First-principles data

formula  symmetry  system  theory  DOS within ~0.4 eV of EF [states/eV per atom]
Ti2AlN  P63/mmc  S substituting for N, 1 in 8  LDA  0.456
NaTi₂O₃  P3̄m1, No. 164  -  optB88-vdW  0.352
Zr₃Ta₂C₅  C2/m, No. 12  neutral zirconium vacancy (VZr) (site 2 of 2), 30-atom simulation cell  PBE  0.208
PbGeCSi  P3m1, No. 156  antimony atom occupying a germanium lattice site (SbGe), 11.1% Sb doping  PBE  0.211